Relaxed structures from a DFT study of Ca on Al's site next to Zn on Al's site in AlN (P63mc)

They can include metastable forms and reference structures, such as a clean host or a free molecule. Learned potentials proposed many of the starting structures, and made any amorphous part.

A periodic cell (Al148CaN150Zn, charge +1, net moment 1 μB), relaxed in HSE06:
300
Lattice="15.5237 0 0 -7.7618 13.4439 0 0 0 14.9044" pbc="T T T"
Al 0 1.793 -0.001
Al 3.103 1.794 -0.001
Al 6.209 1.789 0.002
Al 9.313 1.788 0.003
Al 12.418 1.789 0.002
Al -1.549 4.479 0.004
Al 1.552 4.481 -0.001
Al 4.652 4.479 0.003
Al 7.756 4.48 0.015
Al 10.869 4.477 0.018
Al -3.101 7.168 0.019
Al 0.003 7.173 0.002
Al 3.101 7.172 0.002
Al 6.205 7.167 0.015
Al -4.658 9.864 0.019
Al -1.548 9.862 0.003
Al 1.552 9.861 0
Al 4.652 9.861 0.003
Al 7.759 9.864 0.018
Al 0.001 12.548 0
Al 3.103 12.547 0
Al 6.205 12.55 0.002
Al -6.211 12.553 0.004
Al -3.102 12.55 0.002
N 0 1.793 1.894
N 3.105 1.794 1.894
N 6.211 1.792 1.895
N 9.314 1.789 1.895
N 12.419 1.79 1.895
N -1.549 4.48 1.895
N 1.553 4.482 1.894
N 4.655 4.481 1.895
N 7.761 4.483 1.909
N 10.869 4.481 1.912
N -3.102 7.17 1.913
N 0.004 7.173 1.894
N 3.104 7.173 1.895
N 6.21 7.169 1.909
N 9.315 7.171 1.908
N -4.656 9.863 1.913
N -1.547 9.863 1.895
N 1.553 9.861 1.895
N 4.653 9.862 1.895
N 7.762 9.862 1.912
N 0.001 12.549 1.895
N 3.104 12.548 1.895
N 6.207 12.55 1.895
N -6.21 12.553 1.895
N -3.101 12.55 1.894
Al 1.553 0.901 2.481
Al 4.658 0.9 2.48
Al 7.762 0.896 2.483
Al 10.866 0.895 2.482
Al 13.972 0.898 2.48
Al 0.004 3.584 2.481
Al 3.105 3.586 2.483
Al 6.205 3.584 2.482
Al 9.312 3.578 2.48
Al 12.426 3.58 2.479
Al -1.542 6.271 2.477
Al 1.555 6.274 2.48
Al 4.653 6.272 2.482
Al 7.764 6.276 2.502
Al 10.865 6.275 2.492
Al -3.096 8.969 2.477
Al 0.004 8.965 2.481
Al 3.104 8.964 2.483
Al 6.202 8.965 2.48
Al 9.314 8.961 2.492
Al -4.655 11.663 2.477
Al -1.549 11.655 2.481
Al 1.553 11.652 2.482
Al 4.655 11.653 2.482
Al 7.761 11.661 2.479
N 1.553 0.902 4.378
N 4.657 0.901 4.374
N 7.763 0.897 4.38
N 10.868 0.895 4.378
N 13.974 0.899 4.376
N 0.005 3.584 4.378
N 3.104 3.586 4.379
N 6.202 3.582 4.372
N 9.317 3.574 4.368
N 12.431 3.579 4.373
N -1.536 6.269 4.37
N 1.555 6.272 4.374
N 4.651 6.27 4.372
N 7.77 6.279 4.415
N 10.873 6.275 4.406
N -3.091 8.971 4.369
N 0.004 8.965 4.378
N 3.105 8.964 4.38
N 6.201 8.971 4.368
N 9.318 8.969 4.406
N -4.654 11.669 4.37
N -1.549 11.655 4.378
N 1.553 11.653 4.38
N 4.656 11.655 4.378
N 7.762 11.666 4.373
Al 10.87 4.457 4.933
Al -3.074 7.18 4.929
Al -4.634 9.881 4.929
Al 7.741 9.875 4.933
Al 0.002 1.794 4.961
Al 3.106 1.796 4.962
Al 6.209 1.793 4.963
Al 9.315 1.787 4.967
Al 12.421 1.787 4.958
Al -1.544 4.479 4.957
Al 1.556 4.482 4.962
Al 4.657 4.482 4.965
Al 7.76 4.461 4.965
Al 0.012 7.172 4.957
Al 3.104 7.17 4.963
Al 6.19 7.18 4.965
Al 9.324 7.176 4.998
Al -1.54 9.867 4.962
Al 1.556 9.861 4.965
Al 4.652 9.864 4.967
Al 3.104 12.548 4.964
Al -6.209 12.557 4.957
Al -3.098 12.558 4.957
Al 0.003 12.55 4.965
Al 6.205 12.554 4.958
N 7.763 4.351 6.836
N 10.877 4.447 6.83
N -3.043 7.186 6.824
N 6.096 7.238 6.836
N -4.613 9.906 6.824
N 7.737 9.886 6.83
N 0 1.793 6.861
N 3.103 1.793 6.862
N 6.201 1.772 6.858
N 9.325 1.772 6.867
N 12.423 1.784 6.858
N -1.548 4.48 6.86
N 1.551 4.481 6.862
N 4.654 4.48 6.865
N 0.012 7.175 6.855
N 3.082 7.174 6.858
N 9.434 7.24 6.946
N -1.542 9.865 6.864
N 1.552 9.863 6.863
N 4.644 9.88 6.867
N 0.003 12.547 6.863
N 3.104 12.548 6.863
N -6.209 12.553 6.86
N -3.095 12.557 6.855
N 6.203 12.556 6.858
Al 10.959 6.241 7.293
Zn 7.719 6.25 7.337
Al 9.332 9.061 7.293
Al 1.552 0.904 7.445
Al 4.654 0.898 7.444
Al 7.76 0.895 7.443
Al 10.871 0.888 7.446
Al 13.974 0.899 7.442
Al 0.006 3.582 7.445
Al 3.103 3.585 7.447
Al 6.199 3.562 7.442
Al 9.316 3.563 7.438
Al 12.433 3.568 7.43
Al -1.519 6.271 7.43
Al 1.551 6.272 7.444
Al 4.631 6.277 7.442
Al -3.092 8.971 7.421
Al 0.008 8.964 7.442
Al 3.102 8.963 7.443
Al 6.191 8.976 7.438
Al -4.643 11.683 7.43
Al -1.548 11.659 7.442
Al 1.553 11.653 7.445
Al 4.652 11.661 7.446
Al 7.753 11.673 7.43
N 11.214 6.074 9.217
N 9.314 9.364 9.217
N 1.549 0.902 9.345
N 4.646 0.891 9.344
N 7.758 0.891 9.348
N 10.869 0.894 9.349
N 13.975 0.899 9.343
N 6.166 3.531 9.345
N 0.003 3.58 9.345
N 3.094 3.579 9.346
N 12.446 3.555 9.336
N -1.51 6.262 9.335
N 1.542 6.267 9.344
N 4.589 6.265 9.345
N -3.118 8.956 9.341
N -0.003 8.961 9.346
N 3.098 8.963 9.348
N -4.646 11.695 9.335
N -1.556 11.651 9.346
N 1.551 11.651 9.346
N 4.655 11.656 9.349
N 7.749 11.691 9.336
N 9.314 3.583 9.354
N 7.465 6.103 9.379
N 6.207 8.964 9.354
Ca 9.34 7.186 9.674
Al 0.002 1.794 9.934
Al 3.1 1.794 9.933
Al 6.193 1.762 9.939
Al 9.311 1.77 9.936
Al 12.427 1.766 9.939
Al -1.536 4.47 9.936
Al 1.551 4.478 9.933
Al 4.64 4.472 9.934
Al 0.025 7.175 9.941
Al 3.07 7.172 9.939
Al -1.537 9.868 9.933
Al 1.55 9.863 9.933
Al 4.635 9.868 9.936
Al 0.002 12.545 9.933
Al 3.099 12.545 9.936
Al -6.212 12.569 9.936
Al -3.089 12.568 9.941
Al 6.19 12.569 9.939
Al 7.706 4.358 9.97
Al 10.896 4.355 9.976
Al -2.977 7.197 9.974
Al 6.075 7.185 9.97
Al 7.666 9.948 9.976
Al -4.57 9.957 9.974
N -0.002 1.792 11.831
N 3.103 1.791 11.831
N 6.206 1.785 11.836
N 9.313 1.792 11.833
N 12.418 1.792 11.833
N -1.555 4.482 11.831
N 1.549 4.482 11.831
N 4.654 4.48 11.834
N 10.866 4.478 11.843
N -3.104 7.17 11.84
N -0.004 7.17 11.834
N 3.096 7.171 11.836
N -4.657 9.86 11.84
N -1.56 9.855 11.828
N 1.548 9.859 11.83
N 4.655 9.86 11.833
N 7.758 9.862 11.843
N -6.211 12.546 11.832
N -3.107 12.545 11.834
N -0.002 12.545 11.83
N 3.103 12.547 11.831
N 6.208 12.548 11.833
N 7.758 4.467 11.85
N 6.195 7.175 11.85
N 9.313 7.17 11.938
Al 1.551 0.9 12.42
Al 4.652 0.896 12.425
Al 7.759 0.892 12.422
Al 10.865 0.893 12.423
Al 13.972 0.898 12.425
Al 0.002 3.583 12.42
Al 3.101 3.583 12.419
Al 6.196 3.576 12.434
Al 9.311 3.577 12.442
Al 12.426 3.58 12.436
Al -1.546 6.267 12.437
Al 1.549 6.271 12.425
Al 4.642 6.268 12.434
Al 7.759 6.273 12.442
Al -3.103 8.964 12.443
Al 0 8.964 12.422
Al 3.099 8.963 12.422
Al 6.2 8.964 12.442
Al -4.66 11.661 12.437
Al -1.552 11.652 12.422
Al 1.55 11.651 12.42
Al 4.653 11.653 12.423
Al 7.761 11.661 12.436
Al 10.858 6.275 12.457
Al 9.31 8.956 12.457
N 1.551 0.897 14.314
N 4.655 0.896 14.318
N 7.761 0.895 14.316
N 10.866 0.896 14.316
N 13.971 0.897 14.317
N -0.001 3.585 14.314
N 3.102 3.584 14.314
N 6.206 3.582 14.325
N 9.315 3.586 14.331
N 12.42 3.583 14.324
N -1.552 6.274 14.325
N 1.55 6.274 14.318
N 4.652 6.273 14.325
N 7.749 6.267 14.339
N 10.878 6.267 14.346
N -3.107 8.962 14.331
N -0.001 8.964 14.315
N 3.103 8.964 14.316
N 6.21 8.964 14.331
N 9.313 8.977 14.346
N -4.657 11.653 14.325
N -1.553 11.651 14.315
N 1.551 11.652 14.315
N 4.656 11.652 14.316
N 7.76 11.654 14.324
Al 9.31 7.168 14.902

A periodic cell (Al148CaN150Zn, net moment 2 μB), relaxed in HSE06:
300
Lattice="15.5237 0 0 -7.7618 13.4439 0 0 0 14.9044" pbc="T T T"
Al 0.001 1.792 0
Al 3.103 1.792 0
Al 6.208 1.787 0.004
Al 9.313 1.787 0.005
Al 12.419 1.787 0.004
Al -1.549 4.479 0.004
Al 1.552 4.48 0
Al 4.652 4.479 0.004
Al 7.755 4.477 0.018
Al 10.871 4.476 0.022
Al -3.1 7.17 0.018
Al 0.003 7.172 0.001
Al 3.101 7.172 0.002
Al 6.202 7.17 0.014
Al -4.66 9.863 0.006
Al -1.552 9.86 0
Al 1.552 9.86 0.001
Al 4.654 9.86 0
Al 7.761 9.864 0.006
Al -3.105 12.548 -0.001
Al 0 12.546 0.001
Al 3.104 12.546 0.001
Al 6.208 12.548 -0.001
N 0.001 1.792 1.895
N 3.104 1.793 1.895
N 6.21 1.789 1.897
N 9.314 1.786 1.896
N 12.419 1.789 1.897
N -1.548 4.479 1.896
N 1.553 4.481 1.896
N 4.654 4.479 1.895
N 7.76 4.479 1.911
N 10.87 4.477 1.914
N -3.1 7.171 1.912
N 0.004 7.172 1.895
N 3.103 7.172 1.895
N 6.208 7.17 1.908
N 9.315 7.169 1.895
N -4.655 9.862 1.902
N -1.548 9.861 1.893
N 1.553 9.86 1.896
N 4.653 9.861 1.893
N 7.761 9.862 1.901
N -3.102 12.548 1.894
N 0.001 12.547 1.897
N 3.104 12.547 1.896
N 6.208 12.548 1.894
N -6.21 12.551 1.892
Al 1.553 0.896 2.483
Al 4.656 0.896 2.482
Al 7.761 0.895 2.486
Al 10.866 0.893 2.484
Al 13.974 0.894 2.481
Al 0.004 3.583 2.483
Al 3.105 3.584 2.485
Al 6.204 3.582 2.484
Al 9.312 3.577 2.481
Al 12.426 3.579 2.482
Al -1.544 6.271 2.479
Al 1.555 6.273 2.482
Al 4.654 6.272 2.483
Al 7.765 6.277 2.497
Al 10.862 6.277 2.488
Al -3.1 8.97 2.478
Al 0.002 8.964 2.483
Al 3.105 8.964 2.485
Al 6.206 8.966 2.479
Al 9.314 8.96 2.483
Al -4.657 11.656 2.478
Al -1.551 11.653 2.482
Al 1.553 11.651 2.484
Al 4.657 11.651 2.483
Al 7.762 11.655 2.48
N 1.554 0.897 4.379
N 4.655 0.897 4.376
N 7.762 0.895 4.382
N 10.868 0.893 4.38
N 13.975 0.895 4.377
N 0.005 3.582 4.38
N 3.104 3.583 4.381
N 6.2 3.579 4.371
N 9.318 3.572 4.367
N 12.432 3.577 4.374
N -1.536 6.268 4.37
N 1.555 6.272 4.376
N 4.649 6.268 4.37
N 7.77 6.278 4.404
N 10.873 6.273 4.398
N -3.095 8.971 4.368
N 0.003 8.964 4.379
N 3.105 8.964 4.381
N 6.204 8.972 4.364
N 9.317 8.966 4.385
N -4.656 11.662 4.37
N -1.55 11.654 4.378
N 1.553 11.652 4.381
N 4.657 11.653 4.378
N 7.763 11.66 4.372
Al 10.869 4.46 4.933
Al -3.079 7.18 4.931
Al -4.648 9.871 4.949
Al 0.003 1.79 4.964
Al 3.106 1.792 4.966
Al 6.207 1.791 4.966
Al 9.315 1.787 4.97
Al 12.423 1.784 4.961
Al -1.545 4.478 4.96
Al 1.556 4.481 4.965
Al 4.657 4.482 4.967
Al 7.76 4.464 4.964
Al 0.01 7.172 4.961
Al 3.106 7.17 4.966
Al 6.194 7.181 4.964
Al 9.321 7.183 5.006
Al -1.546 9.864 4.965
Al 1.555 9.86 4.968
Al 4.658 9.861 4.97
Al 7.753 9.866 4.951
Al -6.209 12.549 4.965
Al 0.001 12.548 4.967
Al 3.106 12.546 4.967
Al 6.21 12.547 4.963
Al -3.104 12.551 4.963
N 7.761 4.346 6.826
N 10.879 4.445 6.828
N -3.043 7.184 6.823
N 6.093 7.238 6.826
N -4.621 9.896 6.833
N 7.742 9.878 6.836
N 0.001 1.792 6.863
N 3.103 1.792 6.864
N 6.199 1.769 6.86
N 9.326 1.771 6.87
N 12.424 1.781 6.859
N -1.546 4.479 6.862
N 1.552 4.48 6.864
N 4.653 4.48 6.866
N 0.012 7.174 6.858
N 3.081 7.173 6.861
N 9.432 7.234 6.924
N -1.543 9.864 6.864
N 1.552 9.862 6.865
N 4.644 9.88 6.868
N 0.002 12.546 6.865
N 3.104 12.547 6.864
N -6.209 12.55 6.864
N -3.098 12.553 6.857
N 6.206 12.553 6.859
Al 10.95 6.247 7.294
Zn 7.727 6.257 7.348
Al 4.653 0.892 7.448
Al 7.759 0.894 7.444
Al 10.873 0.887 7.448
Al 13.976 0.893 7.447
Al 0.006 3.58 7.448
Al 3.105 3.583 7.45
Al 6.203 3.563 7.44
Al 9.313 3.568 7.434
Al 12.432 3.567 7.431
Al -1.523 6.272 7.433
Al 1.551 6.272 7.447
Al 4.638 6.281 7.441
Al -3.1 8.972 7.431
Al 0.004 8.965 7.446
Al 3.105 8.964 7.446
Al 6.2 8.973 7.444
Al 9.329 9.052 7.42
Al -1.552 11.657 7.446
Al 1.553 11.652 7.448
Al 4.656 11.659 7.449
Al 7.756 11.66 7.45
Al 1.553 0.897 7.45
Al -4.648 11.669 7.45
N 11.229 6.061 9.211
N 1.55 0.904 9.348
N 4.649 0.893 9.348
N 7.76 0.893 9.35
N 13.973 0.901 9.346
N 6.166 3.531 9.345
N 12.452 3.548 9.337
N 0.005 3.581 9.347
N 3.095 3.58 9.349
N -1.509 6.263 9.338
N 1.543 6.269 9.347
N 4.592 6.267 9.346
N -3.113 8.963 9.343
N -0.003 8.964 9.349
N 9.312 9.225 9.267
N -4.634 11.702 9.347
N -1.551 11.656 9.348
N 1.551 11.653 9.348
N 7.736 11.702 9.347
N 10.869 0.895 9.352
N 9.315 3.587 9.356
N 7.423 6.077 9.359
N 3.099 8.966 9.351
N 6.206 8.971 9.356
N 4.651 11.661 9.351
Ca 9.33 7.11 9.719
Al 0.002 1.791 9.934
Al 3.101 1.791 9.934
Al 6.192 1.761 9.94
Al 9.312 1.772 9.937
Al 12.43 1.764 9.941
Al -1.535 4.471 9.936
Al 1.552 4.478 9.934
Al 4.643 4.475 9.934
Al 0.023 7.177 9.94
Al 3.073 7.176 9.939
Al -4.657 9.92 9.932
Al -1.551 9.87 9.932
Al 1.551 9.864 9.934
Al 4.65 9.872 9.935
Al 7.753 9.915 9.933
Al 0.001 12.545 9.935
Al 3.1 12.545 9.937
Al -6.212 12.556 9.929
Al -3.097 12.561 9.942
Al 6.198 12.562 9.941
Al 7.705 4.352 9.978
Al 10.905 4.353 9.974
Al -2.984 7.207 9.967
Al 6.078 7.201 9.973
N -0.002 1.793 11.833
N 3.104 1.792 11.833
N 6.206 1.786 11.838
N 9.314 1.792 11.835
N 12.418 1.792 11.836
N -1.554 4.482 11.833
N 1.55 4.482 11.833
N 4.655 4.481 11.836
N 10.869 4.474 11.843
N -3.105 7.169 11.839
N -0.004 7.171 11.835
N 3.096 7.172 11.837
N -4.657 9.863 11.835
N -1.557 9.857 11.831
N 1.548 9.86 11.832
N 4.653 9.862 11.835
N 7.757 9.865 11.837
N -6.211 12.549 11.831
N -3.103 12.549 11.839
N -0.001 12.546 11.832
N 3.101 12.548 11.834
N 6.204 12.552 11.838
N 7.757 4.462 11.857
N 6.193 7.176 11.855
N 9.311 7.153 11.984
Al 1.551 0.895 12.418
Al 4.652 0.894 12.425
Al 7.759 0.892 12.423
Al 10.866 0.893 12.424
Al 13.973 0.896 12.425
Al 0.002 3.583 12.421
Al 3.101 3.583 12.419
Al 6.196 3.575 12.438
Al 9.312 3.578 12.444
Al 12.427 3.579 12.437
Al -1.549 6.27 12.434
Al 1.549 6.272 12.425
Al 4.644 6.271 12.434
Al -3.113 8.97 12.428
Al -0.002 8.965 12.421
Al 3.102 8.965 12.421
Al 6.21 8.973 12.43
Al 9.31 8.956 12.433
Al -4.66 11.653 12.422
Al -1.554 11.652 12.421
Al 1.55 11.651 12.421
Al 4.654 11.653 12.422
Al 7.761 11.654 12.421
Al 7.754 6.27 12.455
Al 10.861 6.273 12.466
N 1.551 0.898 14.315
N 4.655 0.896 14.32
N 7.762 0.895 14.318
N 10.866 0.895 14.318
N 13.971 0.897 14.319
N 0 3.585 14.316
N 3.102 3.584 14.316
N 6.204 3.579 14.328
N 9.316 3.584 14.334
N 12.421 3.581 14.326
N -1.55 6.273 14.324
N 1.55 6.273 14.319
N 4.649 6.272 14.326
N 7.741 6.261 14.348
N -3.106 8.961 14.324
N -0.001 8.963 14.316
N 3.102 8.964 14.316
N 6.208 8.964 14.326
N 9.313 8.978 14.337
N -4.657 11.654 14.319
N -1.552 11.651 14.317
N 1.551 11.651 14.317
N 4.655 11.653 14.317
N 7.759 11.656 14.318
N 10.885 6.261 14.353
Al 9.31 7.17 14.886
Al -6.211 12.549 14.902

A periodic cell (Al148CaN150Zn, charge -1, net moment 1 μB), relaxed in HSE06:
300
Lattice="15.5237 0 0 -7.7618 13.4439 0 0 0 14.9044" pbc="T T T"
Al 0.001 1.793 0
Al 3.103 1.792 0.001
Al 6.208 1.787 0.004
Al 9.314 1.79 0.002
Al 12.419 1.791 0.001
Al 1.551 4.48 0.001
Al 4.652 4.479 0.005
Al 7.756 4.474 0.018
Al 10.872 4.478 0.01
Al -3.1 7.169 0.005
Al 0 7.171 -0.001
Al 3.099 7.172 0.004
Al 6.2 7.17 0.018
Al -4.656 9.864 0.005
Al 1.551 9.86 0.002
Al 4.654 9.861 0.002
Al 7.761 9.867 0.01
Al -3.104 12.548 -0.001
Al 0 12.547 0.002
Al 3.104 12.548 0.002
Al 6.208 12.549 0.001
N 0.001 1.793 1.897
N 3.104 1.793 1.897
N 6.209 1.788 1.897
N 9.314 1.786 1.894
N 12.419 1.79 1.896
N -1.55 4.48 1.893
N 1.552 4.481 1.897
N 4.652 4.479 1.895
N 7.76 4.476 1.909
N 10.87 4.477 1.902
N -3.099 7.172 1.901
N 0.002 7.172 1.894
N 3.101 7.173 1.897
N 6.204 7.171 1.909
N 9.313 7.17 1.88
N -4.653 9.863 1.901
N -1.548 9.862 1.892
N 1.552 9.86 1.898
N 4.651 9.862 1.894
N 7.759 9.865 1.902
N -3.103 12.549 1.894
N 0.001 12.548 1.898
N 3.104 12.547 1.898
N 6.207 12.549 1.896
N -6.21 12.552 1.893
Al 1.552 0.897 2.485
Al 4.656 0.896 2.484
Al 7.762 0.896 2.487
Al 10.866 0.896 2.485
Al 13.971 0.897 2.483
Al 0 3.585 2.485
Al 3.103 3.585 2.487
Al 6.205 3.583 2.484
Al 9.316 3.58 2.481
Al 12.422 3.584 2.482
Al -1.55 6.273 2.48
Al 1.551 6.274 2.484
Al 4.652 6.272 2.484
Al 7.768 6.278 2.492
Al 10.861 6.278 2.478
Al -3.101 8.965 2.478
Al 0 8.963 2.483
Al 3.104 8.964 2.487
Al 6.206 8.967 2.481
Al 9.314 8.957 2.478
Al -4.657 11.655 2.48
Al -1.552 11.652 2.483
Al 1.552 11.652 2.486
Al 4.656 11.652 2.485
Al 7.762 11.655 2.482
N 1.552 0.898 4.381
N 4.655 0.896 4.377
N 7.763 0.896 4.383
N 10.868 0.895 4.379
N 13.973 0.898 4.378
N 0.001 3.584 4.381
N 3.101 3.583 4.382
N 6.197 3.578 4.37
N 9.32 3.574 4.363
N 12.428 3.581 4.374
N -1.543 6.27 4.37
N 1.551 6.272 4.377
N 4.645 6.267 4.37
N 7.768 6.278 4.395
N 10.87 6.274 4.376
N -3.096 8.968 4.367
N 0.002 8.964 4.379
N 3.104 8.964 4.383
N 6.203 8.974 4.363
N 9.316 8.966 4.376
N -4.657 11.662 4.37
N -1.551 11.653 4.379
N 1.553 11.652 4.383
N 4.656 11.654 4.379
N 7.762 11.662 4.374
Al 0 1.793 4.968
Al 3.104 1.792 4.969
Al 6.207 1.792 4.969
Al 9.316 1.793 4.973
Al 12.42 1.792 4.966
Al -1.552 4.482 4.968
Al 1.551 4.482 4.969
Al 4.657 4.482 4.968
Al 7.763 4.465 4.963
Al 10.867 4.475 4.951
Al -3.095 7.174 4.95
Al 0.001 7.17 4.966
Al 3.103 7.169 4.969
Al 6.195 7.18 4.963
Al 9.327 7.178 5.012
Al -4.649 9.866 4.95
Al -1.551 9.86 4.969
Al 1.553 9.859 4.97
Al 4.659 9.861 4.973
Al 7.756 9.863 4.951
Al -6.209 12.548 4.968
Al -3.105 12.549 4.966
Al 0 12.549 4.97
Al 3.106 12.549 4.969
Al 6.209 12.55 4.966
N 7.76 4.341 6.817
N 10.874 4.453 6.834
N -3.055 7.184 6.83
N 6.086 7.239 6.817
N -4.621 9.896 6.83
N 7.741 9.88 6.834
N 0 1.793 6.865
N 3.102 1.792 6.866
N 6.198 1.767 6.862
N 9.326 1.771 6.87
N 12.423 1.786 6.86
N -1.549 4.481 6.866
N 1.55 4.48 6.866
N 4.652 4.479 6.867
N 0.007 7.174 6.859
N 3.077 7.173 6.862
N 9.425 7.235 6.905
N -1.543 9.865 6.865
N 1.552 9.862 6.867
N 4.644 9.881 6.87
N 0.002 12.546 6.867
N 3.104 12.548 6.866
N -6.209 12.551 6.866
N -3.099 12.552 6.859
N 6.205 12.556 6.86
Zn 7.733 6.258 7.35
Al 7.762 0.897 7.448
Al 6.207 3.565 7.439
Al 9.316 3.577 7.44
Al 4.638 6.282 7.439
Al 10.941 6.251 7.423
Al -3.104 8.964 7.441
Al 3.105 8.963 7.448
Al 6.203 8.969 7.44
Al 9.331 9.039 7.423
Al 1.551 0.897 7.454
Al 4.653 0.89 7.451
Al 10.873 0.892 7.452
Al 13.972 0.897 7.452
Al -0.001 3.584 7.454
Al 3.103 3.584 7.452
Al 12.421 3.578 7.452
Al -1.539 6.276 7.455
Al 1.545 6.274 7.451
Al 0.001 8.963 7.45
Al -4.648 11.663 7.455
Al -1.552 11.653 7.45
Al 1.553 11.652 7.45
Al 4.656 11.66 7.452
Al 7.756 11.658 7.452
N 13.973 0.898 9.35
N 6.167 3.529 9.346
N 12.454 3.532 9.348
N 7.377 6.052 9.339
N 11.112 6.131 9.259
N 4.587 6.265 9.346
N -3.105 8.963 9.346
N 9.312 9.247 9.259
N 7.733 11.709 9.348
N 1.551 0.904 9.35
N 4.651 0.893 9.35
N 7.764 0.893 9.353
N 10.871 0.889 9.353
N 0.005 3.581 9.35
N 3.095 3.58 9.352
N 9.32 3.583 9.358
N -1.494 6.271 9.35
N 1.546 6.271 9.35
N 0.005 8.967 9.351
N 3.103 8.967 9.353
N 6.21 8.969 9.358
N -4.63 11.704 9.35
N -1.547 11.654 9.351
N 1.554 11.653 9.35
N 4.652 11.659 9.353
Ca 9.241 7.128 9.771
Al -0.001 1.792 9.935
Al 3.102 1.791 9.935
Al 6.196 1.76 9.94
Al 9.323 1.784 9.936
Al 12.428 1.774 9.942
Al 10.921 4.447 9.93
Al -1.548 4.48 9.929
Al 1.549 4.48 9.935
Al 4.645 4.475 9.934
Al -3.059 7.151 9.926
Al 0.014 7.175 9.942
Al 3.069 7.176 9.94
Al -4.652 9.909 9.926
Al -1.555 9.858 9.932
Al 1.551 9.864 9.936
Al 4.653 9.871 9.936
Al 7.759 9.924 9.93
Al 0.003 12.545 9.936
Al 3.101 12.546 9.939
Al -6.209 12.553 9.929
Al -3.094 12.558 9.942
Al 6.197 12.566 9.942
Al 7.717 4.344 9.976
Al 6.068 7.201 9.976
N -0.001 1.793 11.835
N 3.105 1.792 11.835
N 6.207 1.785 11.839
N 9.315 1.789 11.837
N 12.42 1.786 11.842
N -1.551 4.481 11.833
N 1.552 4.482 11.835
N 4.656 4.481 11.838
N 10.872 4.473 11.838
N -3.101 7.169 11.835
N 0.003 7.174 11.841
N 3.097 7.173 11.839
N -4.657 9.864 11.835
N -1.553 9.859 11.833
N 1.551 9.861 11.835
N 4.654 9.862 11.837
N 7.757 9.868 11.838
N -6.21 12.55 11.833
N -3.101 12.55 11.841
N 0.001 12.546 11.835
N 3.102 12.547 11.837
N 6.204 12.552 11.842
N 7.758 4.462 11.858
N 6.19 7.177 11.858
N 9.298 7.161 12.036
Al 1.551 0.896 12.418
Al 4.654 0.893 12.425
Al 7.763 0.894 12.422
Al 10.867 0.894 12.423
Al 13.972 0.897 12.426
Al -0.001 3.585 12.418
Al 3.101 3.584 12.42
Al 6.2 3.575 12.436
Al 9.324 3.583 12.431
Al 12.422 3.583 12.422
Al -1.554 6.275 12.419
Al 1.548 6.273 12.425
Al 4.643 6.271 12.436
Al 10.864 6.273 12.443
Al -3.111 8.959 12.414
Al -0.002 8.965 12.42
Al 3.103 8.965 12.422
Al 6.212 8.973 12.431
Al 9.312 8.962 12.443
Al -1.552 11.649 12.42
Al -4.658 11.651 12.419
Al 1.551 11.651 12.422
Al 4.655 11.654 12.423
Al 7.761 11.655 12.422
Al 7.749 6.267 12.468
N 1.552 0.898 14.316
N 4.655 0.897 14.321
N 7.761 0.894 14.318
N 10.866 0.894 14.319
N 13.972 0.897 14.322
N 0.001 3.584 14.316
N 3.102 3.584 14.317
N 6.203 3.578 14.328
N 9.315 3.583 14.328
N 12.423 3.58 14.32
N -1.547 6.273 14.318
N 1.551 6.273 14.321
N 4.647 6.272 14.328
N 10.888 6.26 14.346
N -3.105 8.963 14.318
N 0.001 8.964 14.318
N 3.102 8.964 14.318
N 6.208 8.965 14.328
N 9.313 8.989 14.346
N -4.656 11.657 14.318
N -1.551 11.652 14.318
N 1.552 11.652 14.319
N 4.655 11.653 14.319
N 7.759 11.658 14.32
N 7.731 6.257 14.358
Al -1.551 4.481 14.902
Al 9.312 7.169 14.865
Al -1.554 9.859 14.901
Al -6.21 12.549 14.902
